DFT results

a-Si3N4 slab terminated by NH2 (4.3 nm⁻²) and NH (4.3 nm⁻²), reaction N-H* + Ru(EtCp)(NC4H4) → N-Ru(EtCp)* + pyrrole (Ru(EtCp)(NC4H4) = (ethylcyclopentadienyl)(pyrrolyl)ruthenium) at a full inhibitor layer of acetic acid (bound by AcOH + NH2* → C2H3O2* + NH3; 4.3 per nm²), simulation cell cross-section 1.16 nm²; optB88-vdW//r2SCAN+rVV10 (remark: not checked against measurements; its edge-sharing tetrahedra may be unusually reactive; one patch of a glass that a learned potential made; the slab has a lower form); ΔE_TS (vs. separated reactants): 1.15 eV; activation barrier relative to the adsorbed state: 2.20 eV; TS energy on the inhibited surface relative to that on the uninhibited surface, each at its best site: 1.10 eV; energy change of reaction from isolated reactants to adsorbed products: 0.43 eV; reaction energy from the separated reactants to the separated products: 1.59 eV
amorphous SiO2 with 4.1 OH per nm², reaction Mo(CO)6 → Mo(CO)5* + CO at a full inhibitor layer of butylphosphonic acid (bound by BuPO3H2 + OH* → PC4H10O3* + H2O; 3.4 per nm²), less one molecule per cell,, 1.45 nm² cell; rev-vdW-DF2//r2SCAN+rVV10 (remark: not checked against measurements; from a constrained structure, not a true saddle; one patch of a glass that a learned potential made; the slab has a lower form); ΔE_TS (vs. separated reactants): 1.75 eV; activation barrier relative to the adsorbed state: 2.52 eV; TS energy on the inhibited surface relative to that on the uninhibited surface, each at its best site: 1.23 eV
amorphous Al2O3 with 7.2 OH per nm², reaction [C5H5N]* + Mo(CO)6 → [C5H5N]Mo(CO)5* + CO at a full inhibitor layer of pyridine (bound by pyridine → pyridine*; 0.9 per nm²), 1.11 nm² cell; optB88-vdW//r2SCAN+rVV10 (remark: not checked against measurements; from a constrained structure, not a true saddle; one patch of a glass that a learned potential made; the slab has a lower form); ΔE_TS (vs. separated reactants): 1.27 eV; activation barrier relative to the adsorbed state: 2.30 eV
clean (110) facet of W, reaction HfCl4 → HfCl3* + Cl* at a full inhibitor layer of benzaldehyde (bound by benzaldehyde → C7H5O* + ½ H2; 2.0 per nm²), less one molecule per cell,, simulation cell cross-section 1.48 nm²; r2SCAN+rVV10 (remark: not checked against measurements); ΔE_TS (vs. separated reactants): -2.90 eV; activation barrier relative to the adsorbed state: 0.08 eV; TS energy on the inhibited surface relative to that on the uninhibited surface, each at its best site: 0.12 eV; energy change of reaction from isolated reactants to adsorbed products: -3.03 eV
bare TiN(100) surface, reaction [C4H9N]H* + Ru(EtCp)2 → [C4H9N]Ru(EtCp)* + EtCpH (Ru(EtCp)2 = bis(ethylcyclopentadienyl)ruthenium) at a full inhibitor layer of butylamine (bound by BuNH2 → C4H10N* + ½ H2; 5.6 per nm²), less one molecule per cell,, simulation cell cross-section 1.78 nm²; r2SCAN+rVV10 (remark: not checked against measurements; a lower path may exist; from a constrained structure, not a true saddle); ΔE_TS (vs. separated reactants): 5.48 eV; activation barrier relative to the adsorbed state: 6.37 eV
bare Ru(0001), reaction [C4H9S]* + TiCl4 → Cl* + [C4H9S]TiCl3 at a full inhibitor layer of butanethiol (bound by BuSH → C4H9S* + ½ H2; 5.7 per nm²), 1.57 nm² cell; rev-vdW-DF2//r2SCAN+rVV10 (remark: not checked against measurements; from a constrained structure, not a true saddle; the top may be a constrained point on the way into the layer); ΔE_TS (vs. separated reactants): 2.18 eV